DFT results

[r2SCAN meta-GGA] zinc-blende InP, indium self-interstitial (In_i), overall spin moment 0 μB when the defect charge is +3, 1 μB when it is +2 (remark: this method missed its lab check): transition level above valence band (+3/+2) = 0.36 eV, transition level below conduction band (+3/+2) = 0.67 eV
[r2SCAN meta-GGA] monoclinic Ga2O3, lithium substitutional on gallium next to a hydrogen interstitial defect (Li_Ga–H_i), charge 0, at a 4-fold site of Ga, C1 symmetry, local vibrational mode: the highest of 2, mainly a stretch of O-H: share of the mode's kinetic energy (on the defect's H) = 0.94, share of the mode's kinetic energy (on an O 0.97 Å from the defect's H) = 0.06